Simulation summary

1. W$_{3}$MoRu$_{2}$ in P4/mmm, on the lattice of Nb3MoRu2: BLYP+SOC calculated energy gap 0.0 eV
2. Pt$_{2}$SSe$_{3}$ in Cm: HSE06+D3(BJ) calculated energy gap 0.0 eV
3. Sc4AuCu3 in P4/mmm, on the lattice of Sc4AuZn3: BEEF-vdW calculated energy gap 0.0 eV
4. CrCo$_{3}$ in Pm$\bar{3}$m: rVV10+SOC calculated energy gap 0.0 eV